DFT results

Within r2SCAN meta-GGA, a neutral S vacancy (next to 1 Cr and 2 In) in a sheet of CrInS$_{3}$ (20-site supercell) (remark: doubtful) is found to have a conduction band minimum below the vacuum level of 5.43 eV.